DFT results

transition-state theory on rev-vdW-DF2//r2SCAN+rVV10 run on a-HfO2 slab with 6.7 surface OH per nm², reaction MoO2Cl2 → MoO2Cl* + Cl* at a full inhibitor layer of bis(dimethylamino)dimethylsilane (bound by SiMe2(NMe2)2 + H* → SiC4H12N* + C2H7N; 1.7 per nm²), at a gas pressure of 10 Pa, in a 1.19 nm² simulation cell (remark: not checked against measurements; from a constrained structure, not a true saddle; in the adsorbed product the ligand only bridges to the surface; no saddle was found; one patch of a glass that a learned potential made; the product can fall back, so it assumes a further step that takes 1 s; with estimated vibrations) finished: log10 of net reaction events per site per second at 250 °C, disregarding competing reactions = -2.7, log10 of net reaction events per site per second at 400 °C, disregarding competing reactions = -5.2, log10 of net reaction events per site per second at 550 °C, disregarding competing reactions = -6.7
transition-state theory on optB88-vdW//r2SCAN+rVV10 run on clean TiN(100) surface, MoO2Cl2 adsorbed on a full inhibitor layer of butylamine (bound by BuNH2 → C4H10N* + ½ H2; 5.6 per nm²), less one molecule per cell,, 1.78 nm² of surface per supercell (remark: not checked against measurements; with estimated vibrations) finished: Arrhenius activation energy for molecular desorption (400 °C) = 4.40 eV, common logarithm of k_des in s⁻¹ for the molecularly adsorbed species leaving intact at 250 °C = -23.4, common logarithm of k_des in s⁻¹ for the molecularly adsorbed species leaving intact at 400 °C = -13.9, common logarithm of k_des in s⁻¹ for the molecularly adsorbed species leaving intact at 550 °C = -7.9
transition-state theory on r2SCAN+rVV10 run on clean W(110) surface, reaction [C4H9S]* + SiH2I2 → I* + [C4H9S]SiH2I* at a full inhibitor layer of butanethiol (bound by BuSH → C4H9S* + ½ H2; 6.1 per nm²), less one molecule per cell,, at a gas pressure of 10 Pa, in a 1.48 nm² simulation cell (remark: not checked against measurements; a product has no bond to the surface, and might desorb; from a constrained structure, not a true saddle; other bonds change too; the reference layer relaxed to a lower form; the top may be a constrained point on the way into the layer; with estimated vibrations) finished: log10 of net reaction events per site per second at 250 °C, disregarding competing reactions = 2.8, log10 of net reaction events per site per second at 400 °C, disregarding competing reactions = 2.2, log10 of net reaction events per site per second at 550 °C, disregarding competing reactions = 1.8
HSE06-D3(BJ)//r2SCAN+rVV10 run on β-Si3N4(0001) with 6.0 Si-H and 6.0 NH per nm², reaction Si-H* + Ru(dmbd)(CO)3 → Si-Ru(CO)3(dmbd·H)* (Ru(dmbd)(CO)3 = tricarbonyl(2,3-dimethylbutadiene)ruthenium), 1.50 nm² cell (remark: not checked against measurements) finished: reaction energy from the separated reactants to the adsorbed products = 0.38 eV
transition-state theory on r2SCAN+rVV10 run on bare cubic TaN(100), distorted, reaction Hf(OiPr)4 → Hf(OiPr)3* + OiPr* (Hf(OiPr)4 = tetraisopropoxohafnium), 1.54 nm² cell, gas at 10 Pa (remark: this method missed its lab check on sticking probabilities; a structure isn't fully relaxed; the ideal slab's distortion is peculiar to this cell; with estimated vibrations) finished: lg(A/s⁻¹) for the forward reaction of the adsorbed reactant, T = 250 °C = 12.5, decadic logarithm of the rate coefficient in s⁻¹ for reaction out of the adsorbed state at 250 °C = -4.4
HSE06-D3(BJ)//r2SCAN+rVV10 run on α-cristobalite SiO2(101) slab terminated with chlorine at 4.9 atoms/nm², reaction RuO4 → RuO4 (which only trades O with the surface, and is left with no bond to it), 1.63 nm² of surface per supercell (remark: not checked against measurements; a product has no bond to the surface, and might desorb; other bonds change too) finished: reaction energy from the separated reactants to the adsorbed products = -0.39 eV
r2SCAN+rVV10 run on clean Mo(110) surface, Si(NCO)4 adsorbed on a full inhibitor layer of aniline (bound by aniline → C6H6N* + ½ H2; 2.6 per nm²), less one molecule per cell,, 1.54 nm² of surface per supercell finished: closest N···Mo contact, N of the molecule to Mo of the surface = 2.26 Å, closest C···Mo contact, C of the molecule to Mo of the surface = 2.10 Å, vertical distance of the precursor's Si above the undisturbed layer's highest heavy atom = 1.1 Å, Q_Bader(adsorbate) = -1.46 e
optB88-vdW//r2SCAN+rVV10 run on clean Ru(0001) surface, reaction Cu(dmap)2 → C10H23CuN2O2* + H* (by C-H scission; Cu(dmap)2 = bis(1-dimethylamino-2-propoxo)copper), 1.57 nm² of surface per supercell (remark: r2SCAN+rVV10 missed its lab check on barriers; other bonds change too) finished: apparent barrier (transition state vs. separated reactants) = -3.30 eV
optB88-vdW//r2SCAN+rVV10 run on amorphous Al2O3 with 7.2 OH per nm², MoCl5 adsorbed on a full inhibitor layer of 2,2,6,6-tetramethyl-3,5-heptanedione (enol) (bound by Hthd + OH* → C11H19O2* + H2O; 1.8 per nm²), less one molecule per cell,, 1.11 nm² cell (remark: not checked against measurements; energies may be too low, as the slab itself rearranged; one patch of a glass that a learned potential made; the slab has a lower form) finished: adsorption energy for molecular (undissociated) adsorption, negative if favorable = -2.21 eV
transition-state theory on rev-vdW-DF2//r2SCAN+rVV10 run on w-CoO(0001) with a bridging OH density of 5.7 × 10¹⁴ cm⁻² (Co native oxide model), reaction Ru(tmm)(CO)3 → C7H5O3Ru* + H* (by C-H scission, and then H2O leaves to the gas; Ru(tmm)(CO)3 = tricarbonyl(trimethylenemethane)ruthenium) at a full inhibitor layer of aniline (bound by aniline + OH* → C6H6N* + H2O; 3.6 per nm²), less one molecule per cell,, at a gas pressure of 10 Pa, in a 1.40 nm² simulation cell (remark: not checked against measurements; an unconfirmed saddle; other bonds change too; this method nearly closes the oxide's gap; with estimated vibrations) finished: log10 of the reverse rate constant in s⁻¹ at 250 °C = 12.0
transition-state theory on rev-vdW-DF2//r2SCAN+rVV10 run on clean Co(0001) surface, reaction [C4H9S]* + CoCp2 → C5H5* + [C4H9S]Co(C5H5) (CoCp2 = bis(cyclopentadienyl)cobalt) at a full inhibitor layer of butanethiol (bound by BuSH → C4H9S* + ½ H2; 6.1 per nm²), at a gas pressure of 10 Pa, in a 1.47 nm² simulation cell (remark: not checked against measurements; a structure isn't fully relaxed; an inhibitor lifts off the surface, over an unknown barrier; from a constrained structure, not a true saddle; with estimated vibrations) finished: log10 of the reactive sticking probability at 250 °C = -48.5
r2SCAN+rVV10 run on bare TiC(100), reaction RuO4 → RuO3* + O*, 1.21 nm² cell (remark: a structure isn't fully relaxed) finished: Ru–O separation at the saddle point for the bond that breaks = 2.07 Å, minimum possible magnitude of the transition state's imaginary frequency = 467 cm^-1, zero-point energy difference between the transition state and the separated reactants = -0.01 eV
r2SCAN+rVV10 run on clean Cu(111) surface, reaction HfCp2Me2 → HfC11H13* + CH3* (HfCp2Me2 = bis(cyclopentadienyl)dimethylhafnium) at a full inhibitor layer of 3-hexyne (bound by hexyne → C6H9* + ½ H2; 2.7 per nm²), 1.48 nm² of surface per supercell (remark: not checked against measurements; a surface atom is drawn up, over an unknown barrier) finished: reaction energy from the separated reactants to the adsorbed products = 2.74 eV
r2SCAN+rVV10 run on dimerized Si(100)-(2×1) slab bearing one OH per dimer along one side of the row and one H per dimer along the other, reaction Ru(tmm)(CO)3 → Ru(tmm)(CO)2* + CO (Ru(tmm)(CO)3 = tricarbonyl(trimethylenemethane)ruthenium), 1.18 nm² of surface per supercell (remark: not checked against measurements) finished: reaction energy from the separated reactants to the adsorbed products = 0.77 eV, reaction energy from the separated reactants to the separated products = 0.99 eV, energy of desorption of the volatile product = 0.23 eV
RPBE//r2SCAN+rVV10 run on uncovered WC(0001) terminated by W, reaction MoF6 → MoF4* + F* + F* (in which further bonds part too), 0.88 nm² of surface per supercell (remark: not checked against measurements; other bonds change too) finished: reaction energy with the products still adsorbed and the surface annealed, referenced to the separated reactants = -3.24 eV
rev-vdW-DF2//r2SCAN+rVV10 run on hydroxylated monoclinic ZrO2(-111), with 4.5 bridging OH per nm², carrying the product of O-H* + Ru(EtCp)(dmpd) → O-Ru(EtCp)* + Hdmpd, reaction Ru(EtCp)* + H2 → RuH(EtCp)* + H* (with that H on an atom that held the fragment), 1.33 nm² of surface per supercell (remark: not checked against measurements; the reference surface relaxed to a lower form; the surface rearranged as it relaxed) finished: reaction energy from the separated reactants to the adsorbed products = -0.58 eV
HSE06-D3(BJ)//r2SCAN+rVV10 run on amorphous MoO3, OH coverage 4.1 nm⁻² (native MoOx model), reaction RuCp2 → Ru(C5H5)* + C5H5* (RuCp2 = bis(cyclopentadienyl)ruthenium), 1.46 nm² of surface per supercell (remark: r2SCAN+rVV10 missed its lab check on barriers; a higher saddle may lie on the way; a lower path may exist; a structure isn't fully relaxed; an electron probably moves on adsorption; its electronic state is in doubt; one patch of a glass that a learned potential made; the adsorbed molecule is an ion; the path was followed in a higher electronic state; the saddle covers only part of the step) finished: energy barrier with respect to the adsorbed state = 3.57 eV